Q: What does PBEsol give for InCa3 (Fm-3m, cubic) (+1.5% (111) biaxial strain) (remark: without LO-TO splitting)?
A: The highest zone-center phonon is 186 cm⁻¹.

Task: estimate the PBE result for Ti2PbCaO6 (P4mm, tetragonal) (at a pressure of 10 GPa) (remark: without LO-TO splitting).
Answer: highest zone-center phonon 830 cm⁻¹

Task: estimate the PET-OMat-S (machine-learned potential) result for Ga2In2NAs3 (R3m, rhombohedral) (remark: without LO-TO splitting).
Answer: highest zone-center phonon 539 cm⁻¹

Task: estimate the PET-OMat-S (machine-learned potential) result for AlSc2BiO6 (R3, rhombohedral) (remark: without LO-TO splitting).
Answer: highest zone-center phonon 633 cm⁻¹

Task: estimate the r²SCAN result for ordered Al1.5Ga0.5O3 (Cm, monoclinic) (-4.5% (010) biaxial strain) (remark: without LO-TO splitting).
Answer: highest zone-center phonon 907 cm⁻¹

Q: What does MACE-MPA-0 (machine-learned potential) give for gamma titanium aluminide (-1% [100] uniaxial strain) (remark: without LO-TO splitting)?
A: The highest zone-center phonon is 270 cm⁻¹.

Q: What does r²SCAN give for B1 scandium phosphide (remark: without LO-TO splitting)?
A: The highest zone-center phonon is 300 cm⁻¹.

Q: What does PET-OMAD-S+D3(BJ) (machine-learned potential) give for PtHfS4 (P2/m, monoclinic) (+2% (100) biaxial strain) (remark: without LO-TO splitting)?
A: The highest zone-center phonon is 344 cm⁻¹.